* SmPaO4 in P4/mmm, temperature: 300: r2SCAN lattice thermal conductivity in its best direction at 300 K by the Boltzmann equation in r2SCAN 10.25 W/(m K), mean lattice thermal conductivity with one isotope of each element at 300 K by the Boltzmann equation in r2SCAN 9.46 W/(m K), share of the heat-carrying phonons' scattering that is by four-phonon collisions at 300 K by the Boltzmann equation in r2SCAN 4.3 %, free path beyond which half of the heat is carried at 300 K by the Boltzmann equation in r2SCAN 13.1 nm, lattice thermal conductivity along a at 300 K by the Boltzmann equation in r2SCAN 10.25 W/(m K), lattice thermal conductivity along b at 300 K by the Boltzmann equation in r2SCAN 10.25 W/(m K)
* tetragonal Ge$_3$Si in P-4m2, No. 115: r2SCANh magnetic moment 0.00 μB per atom
* tetragonal AuGaTe$_2$ in I-42d, No. 122: HSE06+D3 formation energy -0.23 eV per atom
* tetragonal Zr$_2$Ru$_4$SnGe in P4/mmm, No. 123, temperature: 300: Boltzmann equation in r2SCAN+rVV10 (remark: without scattering by electrons) mean lattice thermal conductivity in r2SCAN with dispersion forces at 300 K 17.2 W/(m K), lattice thermal conductivity in its worst direction at 300 K by the Boltzmann equation in r2SCAN 16.93 W/(m K), ratio of the best direction's lattice thermal conductivity to the worst's at 300 K by the Boltzmann equation in r2SCAN 1.02
* Sc2GaSi in Amm2, (001) surface: r2SCAN surface energy 1.10 J/m²
* orthorhombic Ac$_2$O$_3$ (actinium oxide) in Pnma, No. 62, (013) surface: r2SCAN surface energy 0.81 J/m²
* monoclinic HfZrTa$_2$O$_9$ in C2/m, No. 12: HSE06 calculated least direct gap 4.67 eV, density 7.00 g/cm³, energy above competing phases 38 meV/atom
* NaSrCaAu2 in P42/mnm: r2SCAN resistivity at 300 K of a square wire 8 nm wide in r2SCAN 50.4 μΩ cm
* monoclinic Si$_2$O$_3$Br$_2$ in C2, No. 5: r2SCAN volume 21.8 Å³ per atom
* orthorhombic TlBiCu$_4$W$_2$O$_{12}$ in P2$_1$2$_1$2$_1$, No. 19, temperature: 300: Boltzmann equation in PET-OMat, on a structure that the potential relaxed and DFT didn't share of the lattice thermal conductivity that is tunnelling between modes at 300 K by the Boltzmann equation in a learned potential 39.86 %, share of the heat-carrying phonons' scattering that is by four-phonon collisions at 300 K by the Boltzmann equation in a learned potential 8.3 %, free path beyond which half of the heat is carried at 300 K by the Boltzmann equation in a learned potential 27.5 nm, lattice thermal conductivity along a at 300 K by the Boltzmann equation in a learned potential 0.56 W/(m K), lattice thermal conductivity along b at 300 K by the Boltzmann equation in a learned potential 0.92 W/(m K), lattice thermal conductivity along c at 300 K by the Boltzmann equation in a learned potential 1.03 W/(m K)
* monoclinic Te$_3$Se$_4$ in C2/c, No. 15: r2SCAN+rVV10 magnetic moment 0.00 μB per atom
* hexagonal ScSbSe$_3$ in P6$_3$/m, No. 176: r2SCAN+rVV10 formation energy -1.10 eV per atom
* monoclinic K$_2$ZrSb$_2$Se$_6$ in C2/m, No. 12: r2SCAN+rVV10 volume 29.8 Å³ per atom
* rhombohedral Rb$_2$Na$_2$Sn$_2$Sb$_2$BrCl in R3m, No. 160: HSE06+D3 calculated least direct gap 1.78 eV, density 4.30 g/cm³, energy above competing phases 39 meV/atom
* (110) orthorhombic MgAl$_2$SiN$_4$ surface in Pmn2$_1$, No. 31: r2SCAN ionization energy 5.06 eV
* cubic K$_{20}$NaGe$_5$O$_4$ in F-43m, No. 216: r2SCAN contrast of the reflectance between polarisations at 633 nm 0 points, mean ε2 of the transitions between bands from 800 to 2500 nm 12.0, mean absorption of a small sphere in water from 700 to 1350 nm 28.7 μm² per μm³, mean absorption of a small sphere in water from 400 to 700 nm 31.9 μm² per μm³